Simulation summary

- gaseous Mo(CO)2(N2), name: dicarbonyl(dinitrogen)molybdenum: B2GP-PLYP-D3(BJ)//ωB97X-D3(BJ) (remark: not checked against measurements) EA_vert 1.17 eV, EA_ad 1.27 eV, vertical detachment energy (VDE) of the anion 1.25 eV
- gaseous Pd(O2CH), name: (formato)palladium: ωB97M-V//ωB97X-D3(BJ) (remark: not checked against measurements; lacks the spin-orbit correction) EA_vert 0.96 eV
- gaseous GaCl2I, name: dichloroiodogallium: B2GP-PLYP-D3(BJ)//ωB97X-D3(BJ) (remark: not checked against measurements; probably a little low, as the bonds to iodine come out too short) EA_vert 0.60 eV, vertical detachment energy (VDE) of the anion 3.06 eV
- gaseous TiF2(NH3), name: amminedifluorotitanium: ωB97M-V//ωB97X-D3(BJ) (remark: not checked against measurements; spin-contaminated) EA_vert 0.18 eV, EA_ad 0.26 eV, vertical detachment energy (VDE) of the anion 0.27 eV
- gaseous SeI, name: selenium monoiodide: B2GP-PLYP-D3(BJ)//ωB97X-D3(BJ) (remark: not checked against measurements; probably a little low, as the bonds to iodine come out too short) EA_vert 2.29 eV, vertical detachment energy (VDE) of the anion 2.41 eV
- gaseous Hhfac, name: hexafluoroacetylacetone (enol): r2SCAN-D4//ωB97X-D3(BJ) (remark: not checked against measurements) EA_vert 1.16 eV, vertical detachment energy (VDE) of the anion 2.07 eV
- gaseous MoF(NH2), name: amidofluoromolybdenum: B2GP-PLYP-D3(BJ)//ωB97X-D3(BJ) (remark: not checked against measurements; spin-contaminated) EA_vert 0.59 eV
- gaseous AuI, name: gold monoiodide: B2GP-PLYP-D3(BJ)//ωB97X-D3(BJ) (remark: not checked against measurements; probably a little low, as the bonds to iodine come out too short) EA_vert 1.92 eV, vertical detachment energy (VDE) of the anion 2.17 eV
- gaseous FeI2, name: iron diiodide: r2SCAN-D4//ωB97X-D3(BJ) (remark: not checked against measurements; probably a little low, as the bonds to iodine come out too short) EA_vert 2.33 eV, vertical detachment energy (VDE) of the anion 2.37 eV
- gaseous TiCl3I, name: trichloroiodotitanium: ωB97M-V//ωB97X-D3(BJ) (remark: not checked against measurements; unsure, as CCSD(T) disagrees; probably a little low, as the bonds to iodine come out too short) EA_vert 2.69 eV, vertical detachment energy (VDE) of the anion 3.60 eV
- gaseous CuCl2, name: copper dichloride: r2SCAN-D4//ωB97X-D3(BJ) (remark: not checked against measurements; the double hybrid and the other functionals disagree) EA_vert 3.77 eV, EA_ad 3.77 eV, vertical detachment energy (VDE) of the anion 3.91 eV
- gaseous SiFI, name: fluoroiodosilylene: PBE0-D3(BJ)//ωB97X-D3(BJ) (remark: not checked against measurements) EA_vert 1.03 eV, EA_ad 1.28 eV, vertical detachment energy (VDE) of the anion 1.44 eV
- gaseous Co(MeCp), name: (methylcyclopentadienyl)cobalt: PBE0-D3(BJ)//ωB97X-D3(BJ) (remark: not checked against measurements) EA_vert 0.75 eV, EA_ad 0.79 eV, vertical detachment energy (VDE) of the anion 0.85 eV
- gaseous CuO, name: copper monoxide: ωB97M-V//ωB97X-D3(BJ) (remark: not checked against measurements; unsure, as CCSD(T) disagrees; lacks the spin-orbit correction) EA_vert 1.27 eV
- gaseous Ni(OAc), name: (acetato)nickel: r2SCAN-D4//ωB97X-D3(BJ) (remark: not checked against measurements; the double hybrid and the other functionals disagree) EA_vert 0.98 eV
- gaseous SnCl2I, name: dichloroiodotin: r2SCAN-D4//ωB97X-D3(BJ) (remark: not checked against measurements; probably a little low, as the bonds to iodine come out too short) EA_vert 3.13 eV, vertical detachment energy (VDE) of the anion 4.13 eV
- gaseous Os(OH)2, name: dihydroxoosmium: CCSD(T)//ωB97X-D3(BJ) (remark: not checked against measurements; includes a large, rough spin-orbit shift; a ground state's spin is unsure) EA_vert 1.00 eV, EA_ad 1.60 eV
- gaseous TiCl2I, name: dichloroiodotitanium: ωB97M-V//ωB97X-D3(BJ) (remark: not checked against measurements; probably a little low, as the bonds to iodine come out too short) EA_vert 1.98 eV, vertical detachment energy (VDE) of the anion 2.79 eV
- gaseous CdI, name: cadmium monoiodide: B2GP-PLYP-D3(BJ)//ωB97X-D3(BJ) (remark: not checked against measurements; probably a little low, as the bonds to iodine come out too short) EA_vert 2.06 eV, vertical detachment energy (VDE) of the anion 2.64 eV
- gaseous B2Br4, name: diboron tetrabromide: CCSD(T)//ωB97X-D3(BJ) (remark: not checked against measurements) EA_vert 0.64 eV, EA_ad 2.08 eV, vertical detachment energy (VDE) of the anion 2.48 eV
- gaseous AuCl, name: gold monochloride: ωB97M-V//ωB97X-D3(BJ) (remark: not checked against measurements) EA_vert 1.89 eV, EA_ad 2.02 eV, vertical detachment energy (VDE) of the anion 2.22 eV
- gaseous BiF4, name: bismuth tetrafluoride: ωB97M-V//ωB97X-D3(BJ) (remark: not checked against measurements) EA_vert 4.52 eV, EA_ad 5.36 eV, vertical detachment energy (VDE) of the anion 5.86 eV
- gaseous Co(allyl)(CO), name: (allyl)(carbonyl)cobalt: CCSD(T)//ωB97X-D3(BJ) (remark: not checked against measurements; spin-contaminated) EA_vert 0.65 eV, EA_ad 1.28 eV
- gaseous TaS, name: tantalum monosulfide: PBE0-D3(BJ)//ωB97X-D3(BJ) (remark: not checked against measurements; includes a large, rough spin-orbit shift; a ground state's spin is unsure) EA_vert 1.22 eV, EA_ad 1.30 eV